DFT results

Crystal  Symmetry  Case  Theory  Result
ZrTiBa₂O₆  P4/mmm, no. 123  -2% uniaxial strain along [100]  PBEsol  average volume per atom 13 A^3/atom
ZnHg₅S₅Se  P2, no. 3  -  Stillinger-Weber (force field)  average volume per atom 25 A^3/atom
MoHfN₂  P-6m2, no. 187  +2% biaxial strain in the (0001) plane, other dimensions held  r²SCAN  calculated band-gap energy 0.0 eV
ordered Hf₀.₇₅Zr₀.₂₅O₂  Amm2, no. 38  -  GW (G₀W₀@PBEsol)  calculated smallest valence-to-conduction band gap at the same k-point 6.183 eV